GaAs (gallium(III) arsenide) (F-43m), periodically ordered alloy containing 1 Se_As per 8 As lattice sites, Ga₈As₇Se (F-43m), uncharged cell, stretched in the [111] direction with all other strains free to relax; r2SCAN meta-GGA; shortest interatomic distance d(Ga–Se) at the highest stress for pairs that were neighbours before straining 2.54 Å; maximum Ga–Se bond length at peak stress (bonds as defined in the unstrained crystal) 3.17 Å; shortest interatomic distance d(Ga–As) at the highest stress for pairs that were neighbours before straining 2.43 Å; maximum Ga–As bond length at peak stress (bonds as defined in the unstrained crystal) 2.78 Å